Calculated properties

Formula, Space group, System, Theory, Remark, Result
Nb5MoC3N3, P3m1, -, LDA, -, volume 10 Å³/atom
CuAlTe2, No. 6, pressure: 1 GPa, r2SCAN+D3(BJ), without LO-TO splitting, highest zone-center phonon 357 cm-1
SrSeO4, I41/a, "-2.25% biaxial strain in the (001) plane, other dimensions held", GGA-PBEsol, -, "energy relative to the unstrained cell 8.900 meV/atom; mean in-plane stress, positive in tension -4.891 GPa"
Al2GaB6, No. 166, -, WC, -, formation energy 0.1 eV/atom
Ca4PbO5, No. 79, fixed Sr4PbO5 cell, HSE, -, calculated smallest direct gap 3.994 eV
Ca2PdCuP2, No. 187, -, rVV10, -, formation energy -0.9 eV/atom
L12 AlCu3, -, pressure: 3 GPa, HSE, -, density of states within about 0.2 eV of the Fermi level 0.237 states/eV per atom; mean Fermi velocity 13.27 10⁵ m/s
Ti3FeRh2, No. 123, fixed Zr3FeRh2 cell, GGA-PBEsol, -, density of states within about 0.2 eV of the Fermi level 1.099 states/eV per atom; spin polarisation near the Fermi level 13.82 %; largest spin moment on one atom 1.712 μB
ordered Cd0.5Hg0.5S0.25Se0.75, No. 156, -, Stillinger-Weber (force field), without LO-TO splitting, highest zone-center phonon 353 cm-1
Ta2W2Mo, No. 107, +3% [100] uniaxial strain, SevenNet-l3i5 (machine-learned potential), -, lowest optical phonon at the zone centre (negative if imaginary) 81.56 cm⁻¹
CuIn, No. 194, +3% axial strain along [1-100] at fixed cross-section, r2SCAN+D3(BJ), -, "density of states within about 0.2 eV of the Fermi level 0.421 states/eV per atom; mean Fermi velocity 10.57 10⁵ m/s; energy relative to the unstrained cell 5.271 meV/atom; uniaxial stress, positive in tension 2.928 GPa"
CaMgTl2Cl6, No. 148, -, GGA-PBEsol, -, formation energy -1.7 eV/atom
W3Rh5, No. 38, pressure: 6 GPa, PET-OMat-S (machine-learned potential), -, volume 14 Å³/atom
Sc4NiCu3, P4/mmm, -, r²SCAN, -, volume 17 Å³/atom
ordered Ca2Ta0.5Nb0.5N3, No. 5, -, r²SCAN, without LO-TO splitting, highest zone-center phonon 772 cm-1
Ag2GeSeTe2, Cmc21, -, GGA-PBEsol, -, lowest optical phonon at the zone centre (negative if imaginary) 21.19 cm⁻¹; mean lattice thermal conductivity at 300 K 0.668 W/(m K); mean lattice thermal conductivity at 300 K with a single isotope of each element 0.671 W/(m K)